Computed values

Crystal	Symmetry	System	Method	Remark	Formation enthalpy [eV/atom]
Ti2NbN3	I4/mmm	-	r²SCAN+rVV10	doubtful: it includes the strain energy of another functional's geometry	-1.78
FePtNi	P3m1	-	SevenNet-0 (machine-learned potential)	-	0.08
TiNiGeSi	Pmn21	-	GGA-PBE	-	-0.40
Fe3Ni2	C2/m	-	MACE-MPA-0 (machine-learned potential)	-	0.01
Sb4S3Se3	Pmc2_1	nanosheet, 1L	MACE-MPA-0+D3(BJ) (machine-learned potential)	-	-0.20
PtS2	P-3m1	sheet, 1 layer	PBE+D3(BJ)	-	-0.34
PbSnI4	P2/m	nanosheet, 1L	PBEsol+D3	doubtful: it includes the strain energy of another functional's geometry	-0.81
NbSSe	R3m	-	MACE-MPA-0 (machine-learned potential)	doubtful: it includes the strain energy of another functional's geometry	-0.93